{"formula": "orthorhombic BaB₂Se₆", "sg": "#64", "xc": "the Wannier-Mott model (on r2SCAN's masses and permittivity)", "remark": "by the Wannier-Mott model", "computed electron–hole binding energy counted in the optical gap E_opt [eV]": 0.11}